Computed values

Mg2SiGeO6 (space group Cm, monoclinic) was studied in DFT-PBE, where its density equals 4.090 g/cm³, its mean distance to the nearest neighbour equals 1.829 Å, its lattice constant a equals 11.03 Å, its lattice constant b equals 2.911 Å, its lattice constant c equals 6.437 Å and its β of the conventional cell equals 105.5 °.
Al at the Be position (Al_Be) (4-fold site) in CaBe2Ge2 (space group Cmme, orthorhombic) (substitution level 1/12) was studied in revPBE, where its density of states within about 0.4 eV of the Fermi level equals 0.135 states/eV per atom.